Compound & Symmetry & Functional & Electron effective mass [m_e] \\
\hline
ZnNaRbS$_{2}$ & #15 & r2SCAN+SOC & 0.28 \\
PbSr$_{4}$Se$_{5}$ & #87 & DFT-r2SCAN & 0.26 \\
Zn$_{2}$SnGeW$_{2}$O$_{12}$ & #147 & DFT-PBEsol & 1.18 \\
Li$_{4}$TeSeO$_{8}$ & #17 & DFT-PBEsol & 0.74 \\